DFT results

ScCoIrGa4 (P4/mmm)
functional: r2SCAN meta-GGA
total magnetic moment per atom: 0.0 μB/atom